{"formula": "Pt4Ni3Pd3Cu2", "sg": "I4/mmm", "xc": "DFT (r2SCAN)", "remark": "doubtful", "ΔH_f [eV/atom]": -0.04}